DFT results

With r2SCAN-L, we obtain for Ir incorporated on the Pt sublattice in ZrPt2Ag [I4/mmm] (1 out of 16) (remark: doubtful: it includes the strain energy of another functional's geometry) an energy of substitution of 0.51 eV.
Calculations on Ge incorporated on the Al sublattice (next to 6 Al and 6 Ta) in TiTa5Al2C4 [P3m1] (1 out of 8) with HSE06 yield an energy of substitution of 0.61 eV.
With PBEsol, we obtain for Pb incorporated on the Hf sublattice in Hf6Zr2N [Fm-3m] (1 out of 24) (remark: doubtful) an energy of substitution of 0.62 eV.
With PBEsol, we obtain for Sc incorporated on the Ta sublattice in TaW2Mo [P4/mmm] (1 out of 8) an energy of substitution of 1.00 eV.
With r2SCAN+SOC, we obtain for Bi incorporated on the Hf sublattice in HfTi4N5 [I4/mmm] (1 out of 5) (remark: doubtful: it includes the strain energy of another functional's geometry) an energy of substitution of 9.78 eV.
With BEEF-vdW, we obtain for Cu substituting for Pt in La3IrPt [C2/m] (1 in 6) (remark: doubtful: it includes the strain energy of another functional's geometry) an energy of substitution of 2.21 eV.
Calculations on Li substituting for Pd (next to 3 Cd and 6 La) in LaPdCd [P31m] (1 in 9) with MS-PBEl (remark: doubtful: it includes the strain energy of another functional's geometry) yield an energy of substitution of 1.74 eV.
Calculations on N incorporated on the S sublattice in Ti5S4 [I4/m] (1 out of 12) with PBEsol yield an energy of substitution of 1.05 eV.
Calculations on As incorporated on the S sublattice (site 3 of 4) in W2MoVS8 [Imm2] (1 out of 16) with r²SCAN (remark: doubtful: it includes the strain energy of another functional's geometry) yield an energy of substitution of 2.22 eV.
With HSE06, we obtain for F incorporated on the B sublattice in AlB2-type scandium diboride (1 out of 16) an energy of substitution of 0.30 eV.
With r2SCAN+D3(BJ)-ATM+SOC, we obtain for C incorporated on the P sublattice (site 3 of 8) in InGa7P8 [R3m] (1 out of 24) (remark: doubtful: it includes the strain energy of another functional's geometry) an energy of substitution of 2.92 eV.
With r²SCAN, we obtain for Ge substituting for Ga in Ti6Ga2P [P-62m] (1 in 6) an energy of substitution of -0.85 eV.
Calculations on Ti incorporated on the Sc sublattice (next to 2 Cu and 10 Si) in Sc2CuSi3 [Fmmm] (1 out of 12) with r²SCAN yield an energy of substitution of 1.07 eV.
Calculations on Ni incorporated on the Pd sublattice in ZrPdIn5 [P4/mmm] (1 out of 4) with PET-OMat-S (machine-learned potential) yield an energy of substitution of 0.74 eV.
Calculations on Sb incorporated on the Cd sublattice in Na6CdGe2 [C2/m] (1 out of 4) with SG4 (remark: doubtful: it includes the strain energy of another functional's geometry) yield an energy of substitution of 0.08 eV.
With r²SCAN, we obtain for S incorporated on the O sublattice (site 3 of 4) in Fe2Bi5O12 [P-1] (1 out of 24) (remark: not the ground state) an energy of substitution of 2.28 eV.
Calculations on Hf substituting for Sr in Sr2Pt3NiAl4 [C222] (1 in 6) with BEEF-vdW (remark: doubtful: it includes the strain energy of another functional's geometry) yield an energy of substitution of 1.19 eV.
Calculations on Pb substituting for Sn (6-fold site) in Ir2PdSn4 [R-3m] (1 in 16) with HSE06 yield an energy of substitution of 0.55 eV.
Calculations on Pd incorporated on the Si sublattice (12-fold site) in titanium disilicide [C2/c] (1 out of 20) with r²SCAN yield an energy of substitution of 0.09 eV.
With PBEsol, we obtain for Se incorporated on the Bi sublattice in Ba4PBiO [I4mm] (1 out of 5) an energy of substitution of -1.09 eV.
Calculations on Ge incorporated on the C sublattice (site 3 of 3) in Ti8C4O3 [C2/m] (1 out of 8) with N12 (remark: doubtful: it includes the strain energy of another functional's geometry) yield an energy of substitution of 3.65 eV.
With r²SCAN, we obtain for Ag incorporated on the Cu sublattice in Pd2Cu [I4/mmm] (1 out of 9) an energy of substitution of 0.45 eV.
Calculations on Li incorporated on the Ga sublattice in Zr2GaC [R3m] (1 out of 7) with PET-OMat-S (machine-learned potential) yield an energy of substitution of 1.36 eV.
With PBEsol+SOC, we obtain for Ga incorporated on the Mg sublattice in MgAg2Zn [Fm-3m] (1 out of 8) an energy of substitution of 0.51 eV.